Relaxed structures from a DFT study of these cases:
- MoCl5 adsorbed on a full inhibitor layer of (dimethylamino)dimethyl(octyl)silane (bound by SiMe2(nOct)(NMe2) + H* → SiC10H23* + C2H7N; 2.8 per nm²) on amorphous SiO2 with 4.1 OH per nm²
- the reaction O-[C10H23Si]* + MoCl5 → O-MoCl4* + [C10H23Si]Cl at a full inhibitor layer of (dimethylamino)dimethyl(octyl)silane (bound by SiMe2(nOct)(NMe2) + H* → SiC10H23* + C2H7N; 2.8 per nm²) on amorphous SiO2 with 4.1 OH per nm²
- the reaction O-H* + MoCl5 → O-MoCl4* + HCl at a full inhibitor layer of (dimethylamino)dimethyl(octyl)silane (bound by SiMe2(nOct)(NMe2) + H* → SiC10H23* + C2H7N; 2.8 per nm²) on amorphous SiO2 with 4.1 OH per nm²
- MoCl5 adsorbed on a full inhibitor layer of (dimethylamino)dimethyl(octyl)silane (bound by SiMe2(nOct)(NMe2) + H* → SiC10H23* + C2H7N; 2.8 per nm²), less one molecule per cell, on amorphous SiO2 with 4.1 OH per nm²
- the reaction O-H* + MoCl5 → O-MoCl4* + HCl at a full inhibitor layer of (dimethylamino)dimethyl(octyl)silane (bound by SiMe2(nOct)(NMe2) + H* → SiC10H23* + C2H7N; 2.8 per nm²), less one molecule per cell, on amorphous SiO2 with 4.1 OH per nm²
- the reaction O-[C10H23Si]* + MoCl5 → O-MoCl4* + [C10H23Si]Cl at a full inhibitor layer of (dimethylamino)dimethyl(octyl)silane (bound by SiMe2(nOct)(NMe2) + H* → SiC10H23* + C2H7N; 2.8 per nm²), less one molecule per cell, on amorphous SiO2 with 4.1 OH per nm²

They can include metastable forms and reference structures, such as a clean host or a free molecule. Learned potentials proposed many of the starting structures, and made any amorphous part.

A slab (C30Cl4H77MoO60Si32, net moment 1 μB), relaxed in r2SCAN+rVV10 with the first 34 atoms held:
204
Lattice="12.0481 0 0 -0.1842 12.0409 0 0 0 32.5" pbc="T T F"
H 6.495 8.504 6
H 1.397 2.37 6.221
H 5.891 4.253 6.189
H 11.44 11.547 6.236
O 0.269 11.591 6.618
O 0.771 2.226 6.933
O 8.161 3.645 7.092
H 10.633 4.226 7.212
Si 6.606 3.958 7.436
Si 6.571 8.685 7.449
Si 0.771 0.764 7.654
O 7.192 10.182 7.744
H 2.94 4.14 7.884
Si 9.444 3.98 8.027
O 5.941 2.668 8.148
O 7.549 7.546 8.092
O 5.076 8.57 8.086
O 2.237 0.405 8.21
O 6.488 5.182 8.481
O 9.145 0.083 8.704
O 11.695 0.874 8.784
O 9.067 5.368 8.81
O 3.884 10.753 8.875
O 9.703 2.679 8.951
Si 7.654 6.183 8.968
Si 7.948 10.878 9.001
Si 3.326 0.06 9.347
Si 10.2 1.178 9.301
Si 4.285 9.267 9.312
O 8.806 9.659 9.647
O 2.968 8.441 9.835
O 6.863 11.426 10.101
O 5.329 9.28 10.562
O 2.308 11.819 10.685
Si 3.005 4.293 9.329
O 3.009 5.89 9.447
O 4.473 1.163 9.662
Si 5.36 2.518 9.666
O 4.374 3.744 9.989
O 1.795 3.593 10.154
O 7.299 6.447 10.521
Si 2.856 7.015 10.563
O 6.528 2.641 10.804
O 10.312 1.087 10.912
Si 9.206 9.472 11.212
O 1.414 6.78 11.268
O 10.698 9.98 11.487
O 11.725 3.245 11.562
O 4.148 7.014 11.56
Si 1.294 3.302 11.672
O 8.996 7.962 11.721
Si 7.096 11.464 11.708
O 9.033 3.151 11.822
Si 4.962 8.393 11.906
Si 10.449 2.336 11.95
Si 7.578 2.452 12.023
Si 7.653 7.081 11.957
Si 1.994 0.28 12.135
O 7.856 0.865 12.129
O 8.207 10.379 12.085
O 1.961 1.914 12.218
O 0.31 11.806 12.346
O 6.403 7.985 12.514
O 1.694 4.566 12.641
Si 1.172 6.112 12.731
O 5.839 11.176 12.682
O 3.933 9.221 12.836
Si 11.399 10.602 12.804
O 7.956 5.966 13.073
O 11.705 6.137 13.313
O 2.726 11.599 13.265
O 10.737 1.823 13.449
O 0.217 9.363 13.387
O 7.067 2.846 13.53
O 1.943 7.171 13.709
O 10.323 11.264 13.835
Si 3.341 10.252 13.936
Si 5.943 11.202 14.33
Si 1.144 8.453 14.359
Si 10.277 0.698 14.52
Si 8.328 6.147 14.649
O 6.208 0.702 14.76
Si 7.322 1.847 14.786
Si 11.244 6.523 14.846
O 9.71 6.998 14.781
H 7.254 9.43 14.805
O 8.749 1.132 14.889
O 2.283 9.462 14.887
O 7.206 10.388 14.902
O 4.546 10.661 14.907
H 4.374 6.03 15.024
O 8.557 4.668 15.288
O 7.176 7.009 15.364
O 0.119 7.758 15.407
H 5.22 4.607 15.646
H 9.409 4.555 15.731
O 11.394 5.249 15.804
O 11.112 0.765 15.882
H 0.773 2.544 15.903
H 2.06 3.764 15.873
C 4.805 5.579 15.924
H 10.485 9.594 16.037
O 6.978 2.596 16.255
H 1.35 11.203 16.33
H 4.48 8.623 16.375
C 1.292 3.298 16.499
H 3.991 5.404 16.632
Si 6.089 6.743 16.608
H 9.057 10.479 16.565
C 10.083 10.219 16.835
Si 0.11 4.579 17.136
C 5.288 8.353 17.056
H 5.987 9.192 17.089
Si 11.116 11.734 17.16
H 1.812 2.781 17.31
C 0.875 11.332 17.307
Cl 4.355 0.855 17.364
H 1.824 6.292 17.446
H 10.256 3.059 17.587
H 0.825 9.195 17.572
H 8.975 7.12 17.669
H 10.04 9.609 17.741
H 1.547 0.158 17.767
Mo 6.294 1.971 17.796
H 7.493 5.166 17.939
H 3.217 10.104 17.857
Cl 7.057 11.93 17.969
C 10.733 3.891 18.112
C 1.038 5.885 18.097
C 7.075 6.167 18.087
H 4.85 8.26 18.054
C 1.093 10.077 18.163
H 9.983 4.674 18.258
H 0.389 6.734 18.34
C 8.193 7.158 18.44
H 7.813 8.188 18.413
Cl 4.892 3.579 18.647
H 9.783 0.908 18.741
C 2.518 9.939 18.685
C 10.787 0.487 18.761
H 6.384 6.074 18.934
H 2.686 8.913 19.028
H 0.406 10.077 19.022
H 11.487 1.271 19.054
H 11.018 3.527 19.1
H 2.157 4.354 19.162
H 3.454 6.495 19.2
H 10.688 7.835 19.254
C 1.677 5.317 19.376
H 4.958 10.749 19.445
Cl 7.674 2.546 19.534
H 10.619 11.765 19.545
H 2.697 11.931 19.498
C 8.826 6.914 19.806
C 2.85 10.896 19.821
H 9.171 5.875 19.872
C 2.724 6.244 19.982
H 0.897 5.108 20.117
C 9.984 7.859 20.096
H 9.609 8.89 20.145
H 2.251 7.192 20.267
C 4.284 10.737 20.309
H 8.059 7.022 20.583
H 2.153 10.732 20.653
H 4.816 0.758 20.816
H 5.155 6.946 20.779
H 0.499 8.521 20.776
H 4.406 9.747 20.77
H 3.903 4.704 20.893
H 6.829 11.622 20.978
H 6.743 5.107 21.101
C 3.475 5.67 21.176
H 11.124 6.502 21.309
C 4.713 11.812 21.297
C 10.738 7.528 21.376
C 4.581 6.607 21.653
C 11.892 8.481 21.656
H 11.502 9.5 21.785
C 6.131 11.626 21.822
H 5.734 3.962 21.946
H 2.78 5.467 22
C 6.374 4.838 22.096
H 4.127 7.508 22.08
H 4.012 11.836 22.141
H 10.043 7.534 22.225
H 2.478 9.14 22.302
H 6.211 10.639 22.291
H 6.65 1.655 22.359
H 8.126 3.637 22.564
C 5.556 5.999 22.658
H 1.078 7.087 22.72
C 6.718 0.666 22.816
C 0.67 8.093 22.875
C 7.55 4.463 22.986
H 6.246 6.783 22.992
H 8.227 5.313 23.111
H 7.742 0.533 23.169
C 1.803 9.068 23.158
H 1.418 10.072 23.355
H 5.015 5.67 23.554
H 6.06 0.661 23.689
H 0.013 8.022 23.749
H 7.214 4.16 23.981
H 2.395 8.762 24.023

A slab (C30Cl5H78MoO60Si32, net moment 1 μB), relaxed in r2SCAN+rVV10 with the first 34 atoms held:
206
Lattice="12.0481 0 0 -0.1842 12.0409 0 0 0 32.5" pbc="T T F"
H 6.495 8.504 6
H 1.397 2.37 6.221
H 5.891 4.253 6.189
H 11.44 11.547 6.236
O 0.269 11.591 6.618
O 0.771 2.226 6.933
O 8.161 3.645 7.092
H 10.633 4.226 7.212
Si 6.606 3.958 7.436
Si 6.571 8.685 7.449
Si 0.771 0.764 7.654
O 7.192 10.182 7.744
H 2.94 4.14 7.884
Si 9.444 3.98 8.027
O 5.941 2.668 8.148
O 7.549 7.546 8.092
O 5.076 8.57 8.086
O 2.237 0.405 8.21
O 6.488 5.182 8.481
O 9.145 0.083 8.704
O 11.695 0.874 8.784
O 9.067 5.368 8.81
O 3.884 10.753 8.875
O 9.703 2.679 8.951
Si 7.654 6.183 8.968
Si 7.948 10.878 9.001
Si 3.326 0.06 9.347
Si 10.2 1.178 9.301
Si 4.285 9.267 9.312
O 8.806 9.659 9.647
O 2.968 8.441 9.835
O 6.863 11.426 10.101
O 5.329 9.28 10.562
O 2.308 11.819 10.685
Si 3.001 4.292 9.337
O 2.992 5.889 9.473
O 4.473 1.161 9.663
Si 5.361 2.517 9.652
O 4.373 3.739 9.994
O 1.791 3.593 10.169
O 7.346 6.456 10.527
Si 2.843 7.021 10.586
O 6.603 2.641 10.686
O 10.382 1.118 10.916
Si 9.173 9.51 11.23
O 1.414 6.765 11.328
O 10.623 10.12 11.526
O 4.144 7.026 11.573
O 11.793 3.242 11.698
Si 1.362 3.312 11.712
O 9.034 7.995 11.749
Si 7.075 11.533 11.697
O 9.097 3.163 11.813
Si 7.627 2.474 11.927
Si 5.007 8.373 11.906
O 7.962 0.892 12.012
Si 10.496 2.331 12.01
Si 7.715 7.067 11.97
Si 2.023 0.301 12.133
O 8.104 10.358 12.116
O 2.056 1.929 12.232
O 0.316 11.898 12.396
O 6.443 7.941 12.511
O 1.828 4.57 12.66
O 5.801 11.422 12.682
Si 1.249 6.092 12.813
Si 11.401 10.686 12.823
O 4.07 9.244 12.879
O 8.054 5.943 13.054
O 2.79 11.593 13.205
O 6.939 2.897 13.321
O 0.282 9.44 13.275
O 10.752 1.764 13.519
O 11.853 5.977 13.548
O 1.988 7.238 13.717
Si 3.43 10.288 13.924
O 10.335 11.272 13.941
H 7.747 10.241 14.11
Si 1.174 8.542 14.291
Si 5.912 11.47 14.335
Si 10.069 0.702 14.538
O 9.309 4.221 14.532
Si 8.651 5.7 14.541
O 8.56 1.225 14.664
Si 7.184 2.105 14.731
O 2.33 9.527 14.834
O 7.214 10.641 14.807
O 6.058 0.945 14.851
O 9.793 6.808 14.878
O 4.572 10.795 14.931
H 2.469 0.798 15.03
Si 11.375 6.533 15.029
H 5.499 8.081 14.955
H 0.814 1.308 15.303
O 0.092 7.949 15.328
H 2.107 3.325 15.362
H 9.626 3.882 15.389
H 4.363 2.928 15.563
H 4.616 6.698 15.614
O 7.493 5.809 15.662
C 1.799 1.232 15.777
H 7.149 4.042 15.893
C 5.261 7.54 15.873
H 8.344 8.819 15.912
O 6.989 3.086 15.972
H -0.158 10.527 16.035
O 10.504 0.625 16.15
C 2.323 2.618 16.17
O 11.735 5.59 16.284
C 3.829 2.613 16.463
H 2.555 5.93 16.517
H 4.696 8.218 16.517
H 4.176 1.592 16.646
Si 6.839 6.988 16.68
H 1.215 9.693 16.801
H 2.199 7.605 16.915
C 8.038 8.389 16.863
C 0.511 10.513 16.893
H 1.764 2.984 17.033
Si 1.652 0.018 17.182
C 2.156 6.584 17.296
Cl 9.877 3.183 17.379
H 8.938 8.074 17.391
H 7.575 9.194 17.442
H 3.688 11.118 17.388
H 3.88 4.509 17.482
Cl 7.696 0.588 17.621
C 4.259 3.493 17.63
H 5.347 3.555 17.606
Si 0.422 6.045 17.737
H -0.093 10.311 17.774
Mo 9.906 0.853 17.912
H 11.308 8.23 17.886
C 3.009 11.604 18.097
H 6.162 5.174 18.161
H 2.833 6.525 18.152
C 6.593 6.163 18.331
H 8.675 5.6 18.495
C 11.428 7.369 18.55
H 3.718 0.397 18.554
Cl 0.425 1.08 18.611
H 1.016 3.763 18.584
H 10.431 6.924 18.655
Cl 9.801 10.743 18.734
C 0.487 4.64 18.946
H 5.844 6.715 18.912
H 1.524 8.716 18.868
H 2.757 10.878 18.871
H 2.795 2.658 19.002
C 3.838 2.994 19.009
C 7.89 6.026 19.133
H 4.441 2.117 19.269
H 11.538 4.322 19.252
H 8.241 7.022 19.43
H 3.909 8.681 19.44
H 3.45 4.94 19.842
H 1.016 4.993 19.838
C 11.908 7.836 19.936
C 1.185 8.624 19.903
H 6.396 8.798 20.007
Cl 9.748 1.644 20.07
C 4.009 4.033 20.108
H 7.497 4.136 20.088
H 5.06 4.336 20.164
H 1.017 9.65 20.25
C 7.766 5.16 20.379
H 2.436 6.953 20.443
H 11.125 8.45 20.389
C 3.641 8.736 20.505
H 9.832 4.643 20.622
H -0.032 6.967 20.595
C 2.319 8.009 20.718
H 3.503 9.802 20.724
H 6.938 5.531 20.996
C 6.103 8.971 21.05
H 5.919 10.049 21.133
C 9.045 5.135 21.204
H 4.952 7.149 21.153
C 4.807 8.22 21.338
H 2.49 3.278 21.424
H 9.387 6.165 21.373
C 3.554 3.54 21.474
H 4.085 2.612 21.714
H 8.168 9.1 21.718
H 2.056 8.014 21.783
H 11.517 3.778 21.871
H 7.442 7.505 21.928
C 7.245 8.578 21.977
H 8.529 3.416 22.395
H 3.23 5.483 22.384
H 4.561 8.311 22.404
C 8.875 4.446 22.552
C 3.788 4.563 22.577
H 4.847 4.83 22.64
H 10.838 2.484 22.834
C 11.236 3.503 22.894
H 7.005 8.819 23.016
H 8.075 4.956 23.101
H 1.182 2.819 23.436
C 10.14 4.432 23.407
H 10.535 5.453 23.481
H 3.479 4.185 23.552
C 0.423 3.522 23.783
H 0.876 4.517 23.802
H 9.883 4.131 24.428
H 0.168 3.258 24.812

A slab (C20Cl4H55MoO60Si31, net moment 1 μB), relaxed in r2SCAN+rVV10 with the first 34 atoms held:
171
Lattice="12.0481 0 0 -0.1842 12.0409 0 0 0 32.5" pbc="T T F"
H 6.495 8.504 6
H 1.397 2.37 6.221
H 5.891 4.253 6.189
H 11.44 11.547 6.236
O 0.269 11.591 6.618
O 0.771 2.226 6.933
O 8.161 3.645 7.092
H 10.633 4.226 7.212
Si 6.606 3.958 7.436
Si 6.571 8.685 7.449
Si 0.771 0.764 7.654
O 7.192 10.182 7.744
H 2.94 4.14 7.884
Si 9.444 3.98 8.027
O 5.941 2.668 8.148
O 7.549 7.546 8.092
O 5.076 8.57 8.086
O 2.237 0.405 8.21
O 6.488 5.182 8.481
O 9.145 0.083 8.704
O 11.695 0.874 8.784
O 9.067 5.368 8.81
O 3.884 10.753 8.875
O 9.703 2.679 8.951
Si 7.654 6.183 8.968
Si 7.948 10.878 9.001
Si 3.326 0.06 9.347
Si 10.2 1.178 9.301
Si 4.285 9.267 9.312
O 8.806 9.659 9.647
O 2.968 8.441 9.835
O 6.863 11.426 10.101
O 5.329 9.28 10.562
O 2.308 11.819 10.685
Si 3.025 4.3 9.328
O 3.063 5.896 9.443
O 4.472 1.158 9.657
Si 5.363 2.508 9.658
O 4.384 3.735 9.995
O 1.806 3.62 10.156
O 7.329 6.444 10.528
Si 2.864 7.016 10.559
O 6.555 2.604 10.755
O 10.359 1.114 10.906
O 1.404 6.758 11.222
Si 9.175 9.475 11.221
O 10.65 10.035 11.488
O 11.741 3.298 11.568
O 4.129 7.035 11.587
Si 1.312 3.331 11.675
Si 7.088 11.509 11.705
O 9.041 3.182 11.76
O 9.008 7.967 11.752
Si 10.459 2.389 11.916
Si 4.978 8.395 11.921
O 7.973 0.87 12.05
Si 7.604 2.445 11.975
Si 7.68 7.054 11.978
Si 2 0.294 12.134
O 8.132 10.346 12.109
O 1.961 1.93 12.212
O 0.305 11.834 12.357
O 6.416 7.943 12.514
O 1.719 4.592 12.646
Si 1.172 6.137 12.706
O 5.833 11.372 12.711
Si 11.39 10.63 12.792
O 4.011 9.268 12.872
O 8.008 5.924 13.068
O 11.713 6.143 13.306
O 2.733 11.612 13.256
O 10.744 1.838 13.412
O 7.019 2.827 13.431
O 0.189 9.392 13.373
O 1.928 7.244 13.64
O 10.287 11.276 13.828
Si 3.37 10.287 13.96
H 7.824 10.21 14.202
Si 1.132 8.496 14.341
Si 10.16 0.726 14.404
Si 5.922 11.372 14.37
O 9.297 4.166 14.541
Si 8.604 5.641 14.548
O 8.662 1.12 14.795
Si 7.266 1.994 14.826
O 6.145 0.837 14.917
Si 11.339 6.459 14.883
O 9.749 6.74 14.927
O 2.274 9.503 14.873
O 7.165 10.461 14.86
O 4.546 10.758 14.941
H 4.728 6.901 15.08
H 5.835 8.289 15.061
H 10.001 4.044 15.193
H 2.819 5.243 15.361
O 0.117 7.781 15.385
O 7.438 5.67 15.652
C 5.321 7.573 15.704
O 11.74 5.194 15.798
O 10.974 0.784 15.857
H 1.369 2.68 15.907
O 7.085 2.913 16.119
H 7.266 3.864 16.052
H 2.499 6.746 16.237
C 2.513 5.661 16.323
H 4.638 8.14 16.341
Si 6.582 6.659 16.711
H 8.187 8.541 16.788
C 1.241 3.063 16.923
Si 0.926 4.892 16.907
H 3.293 5.403 17.044
Cl 10.737 10.124 17.113
H 0.436 2.514 17.405
H 5.398 4.639 17.378
Mo 10.441 0.312 17.53
H 2.163 2.852 17.471
C 7.768 7.84 17.513
C 5.853 5.464 17.94
Cl 9.879 2.522 18.044
H 8.595 7.323 18.004
Cl 8.168 11.765 18.087
H 7.249 8.433 18.273
H 7.798 4.616 18.414
H 11.869 6.498 18.4
H 5.034 5.95 18.483
H 2.507 7.196 18.459
C 0.338 5.542 18.556
H 11.621 4.842 18.91
C 6.874 4.899 18.934
H 6.189 2.873 18.964
H 4.355 8.556 19.082
Cl 11.916 0.298 19.219
H 2.177 4.912 19.546
C 2.162 7.062 19.489
C 1.44 5.724 19.615
H 7.161 5.681 19.647
H 6.301 10.027 19.608
C 6.367 3.676 19.689
H 1.447 7.874 19.67
H 5.396 3.902 20.149
C 4.164 8.471 20.16
H 8.341 3.134 20.294
H 4.01 6.332 20.305
C 3.356 7.205 20.423
H 3.568 9.352 20.427
H 6.935 1.104 20.531
H 1.011 5.645 20.619
H 6.108 7.657 20.556
C 7.348 3.195 20.749
H 8.265 8.939 20.713
C 6.276 9.797 20.679
C 5.497 8.504 20.894
H 9.382 0.651 20.955
H 5.738 10.629 21.149
H 8.232 10.664 21.077
C 7.696 9.724 21.22
C 6.982 1.841 21.343
H 3.023 7.187 21.467
H 7.422 3.942 21.551
H 9.812 2.182 21.677
H 5.974 1.891 21.769
C 9.393 1.198 21.905
H 5.337 8.349 21.968
H 7.698 9.496 22.289
C 7.959 1.345 22.406
H 11.316 0.391 22.526
H 7.616 0.373 22.78
C 10.294 0.48 22.9
H 9.74 11.514 23.106
H 7.946 2.024 23.267
H 10.333 1.018 23.85

A molecule (C10ClH23Si), relaxed in r2SCAN+rVV10:
35
C10ClH23Si
Si -1.023 -1.736 -3.263
C -2.329 -2.506 -4.342
H -2.687 -3.444 -3.914
H -1.939 -2.719 -5.338
H -3.184 -1.834 -4.447
C -0.413 -0.13 -3.98
H 0.399 0.291 -3.385
H -0.044 -0.275 -4.997
H -1.222 0.604 -4.015
C 1.661 2.759 4.904
C 0.849 1.748 4.107
C 1.416 1.5 2.715
C 0.61 0.497 1.901
C 1.189 0.26 0.51
C 0.469 -0.811 -0.306
C -0.975 -0.462 -0.648
C -1.673 -1.512 -1.521
H 1.239 2.923 5.897
H 1.694 3.724 4.393
H 2.691 2.42 5.031
H 0.804 0.799 4.651
H -0.187 2.095 4.016
H 1.466 2.451 2.171
H 2.451 1.149 2.804
H 0.565 -0.458 2.44
H -0.423 0.852 1.823
H 2.243 -0.023 0.613
H 1.182 1.204 -0.048
H 1.029 -0.989 -1.229
H 0.489 -1.763 0.239
H -0.995 0.511 -1.154
H -1.548 -0.331 0.275
H -1.663 -2.486 -1.02
H -2.732 -1.248 -1.632
Cl 0.587 -3.061 -3.251

A slab (C30Cl5H78MoO60Si32, net moment 1 μB), relaxed in r2SCAN+rVV10 with the first 34 atoms held:
206
Lattice="12.0481 0 0 -0.1842 12.0409 0 0 0 32.5" pbc="T T F"
H 6.495 8.504 6
H 1.397 2.37 6.221
H 5.891 4.253 6.189
H 11.44 11.547 6.236
O 0.269 11.591 6.618
O 0.771 2.226 6.933
O 8.161 3.645 7.092
H 10.633 4.226 7.212
Si 6.606 3.958 7.436
Si 6.571 8.685 7.449
Si 0.771 0.764 7.654
O 7.192 10.182 7.744
H 2.94 4.14 7.884
Si 9.444 3.98 8.027
O 5.941 2.668 8.148
O 7.549 7.546 8.092
O 5.076 8.57 8.086
O 2.237 0.405 8.21
O 6.488 5.182 8.481
O 9.145 0.083 8.704
O 11.695 0.874 8.784
O 9.067 5.368 8.81
O 3.884 10.753 8.875
O 9.703 2.679 8.951
Si 7.654 6.183 8.968
Si 7.948 10.878 9.001
Si 3.326 0.06 9.347
Si 10.2 1.178 9.301
Si 4.285 9.267 9.312
O 8.806 9.659 9.647
O 2.968 8.441 9.835
O 6.863 11.426 10.101
O 5.329 9.28 10.562
O 2.308 11.819 10.685
Si 3.012 4.296 9.33
O 3.037 5.893 9.448
O 4.475 1.159 9.661
Si 5.364 2.513 9.667
O 4.374 3.736 9.993
O 1.791 3.618 10.158
O 7.304 6.443 10.525
Si 2.864 7.017 10.563
O 6.532 2.63 10.804
O 10.325 1.088 10.908
Si 9.203 9.465 11.208
O 1.418 6.785 11.255
O 10.693 9.994 11.447
O 11.724 3.247 11.571
O 4.145 7.024 11.575
Si 1.29 3.319 11.674
O 9.008 7.953 11.717
Si 7.102 11.459 11.713
O 9.04 3.15 11.824
Si 4.967 8.399 11.91
Si 10.453 2.33 11.954
Si 7.594 2.427 12.013
Si 7.662 7.079 11.961
Si 1.995 0.302 12.125
O 7.908 0.848 12.078
O 8.189 10.349 12.092
O 1.975 1.935 12.212
O 0.304 11.841 12.314
O 6.409 7.988 12.511
O 1.672 4.583 12.649
Si 1.152 6.131 12.717
Si 11.427 10.603 12.748
O 5.864 11.235 12.738
O 3.954 9.245 12.845
O 7.955 5.98 13.096
O 11.673 6.208 13.255
O 0.296 9.374 13.262
O 2.722 11.621 13.26
O 10.74 1.794 13.445
O 7.077 2.767 13.523
O 1.939 7.166 13.714
O 10.361 11.215 13.816
Si 3.335 10.276 13.932
Si 1.143 8.477 14.311
Si 5.932 11.223 14.389
Si 10.281 0.646 14.49
Si 8.309 6.182 14.679
O 8.735 1.003 14.82
Si 7.346 1.805 14.819
H 4.299 5.7 14.822
Si 11.237 6.563 14.808
O 9.697 7.018 14.791
O 6.185 0.7 14.914
H 7.19 9.407 14.854
O 2.266 9.488 14.873
O 4.517 10.684 14.931
H 5.583 4.522 15.043
O 7.157 10.363 14.985
O 0.066 7.854 15.34
H 2.1 3.735 15.356
O 8.615 4.792 15.409
O 7.13 7.062 15.363
C 4.95 5.239 15.573
H 0.823 2.561 15.706
O 11.566 5.313 15.733
H 7.963 4.167 15.769
O 11.099 0.715 15.865
H 4.207 8.278 15.996
H 10.529 9.588 16.013
C 1.471 3.322 16.149
O 7.226 2.717 16.176
H 4.305 4.684 16.259
Si 5.947 6.567 16.432
H 1.309 11.266 16.408
H 6.359 2.722 16.59
C 4.871 8.024 16.823
H 9.112 10.329 16.751
H 2.126 2.823 16.868
Si 0.439 4.655 16.94
C 10.181 10.14 16.884
H 2.256 6.334 17.007
H 5.457 8.914 17.061
Si 11.088 11.738 17.18
C 0.884 11.557 17.375
H 1.449 0.528 17.57
H 8.763 6.817 17.552
H 10.622 3.257 17.705
C 1.453 6.043 17.7
H 0.782 6.911 17.739
H 4.24 7.796 17.687
H 3.41 10.504 17.722
H 10.297 9.489 17.756
H 7.149 4.962 17.923
C 6.813 6.003 17.998
C 11.277 3.992 18.18
H 1.136 9.573 18.204
C 8.014 6.891 18.348
H 9.507 0.893 18.432
H 7.713 7.947 18.372
H 10.65 4.808 18.546
H 3.946 5.063 18.452
C 1.392 10.609 18.461
C 10.495 0.494 18.676
C 2.899 10.728 18.667
H 2.802 3.792 18.843
H 6.085 6.027 18.821
H 3.134 11.775 18.903
H 11.759 3.523 19.041
H 11.094 1.306 19.089
C 2.028 5.795 19.098
H 10.602 7.245 19.059
H 5.494 9.861 19.12
C 3.16 4.778 19.162
H 0.887 10.819 19.415
H 2.402 6.74 19.512
H 3.271 8.786 19.521
H 10.174 11.783 19.458
H 8.884 5.447 19.677
C 8.67 6.524 19.673
H 1.229 5.473 19.777
C 3.446 9.839 19.774
C 9.954 7.297 19.945
H 5.656 3.851 19.957
C 4.93 10.059 20.038
H 9.722 8.361 20.084
H 5.098 11.119 20.269
Cl 1.58 1.732 20.406
H 4.447 2.653 20.391
H 7.96 6.691 20.491
H 7.534 9.199 20.502
C 3.757 4.674 20.557
H 0.511 7.748 20.557
C 4.858 3.628 20.679
H 2.882 10.019 20.699
H 4.141 5.66 20.846
H 5.338 8.144 20.944
H 11.036 5.745 20.961
C 10.729 6.783 21.151
C 5.495 9.209 21.169
H 2.959 4.438 21.273
C 6.979 9.458 21.411
C -0.087 7.62 21.469
H 7.141 10.531 21.569
H 7.029 4.96 21.742
H 11.646 8.629 21.765
H 2.678 7.857 21.921
H 10.071 6.748 22.028
H 6.123 2.658 22.128
C 5.463 3.532 22.077
H 4.934 9.406 22.092
Cl 11.778 11.549 22.067
H 1.057 5.996 22.273
Cl 3.702 0.403 22.393
C 6.257 4.766 22.495
H 5.604 5.645 22.498
H 7.358 7.609 22.484
Mo 1.542 0.931 22.576
C 0.787 7.019 22.562
C 7.535 8.681 22.597
H 8.613 8.829 22.706
H 4.663 3.354 22.808
C 2.057 7.817 22.82
H 1.826 8.847 23.109
Cl 1.078 3.005 23.281
H 0.204 6.931 23.485
H 7.059 8.996 23.529
H 2.657 7.377 23.619
H 7.592 3.765 23.88
C 6.901 4.612 23.866
H 7.461 5.504 24.151
H 6.145 4.433 24.634
Cl 1.557 0.217 24.766
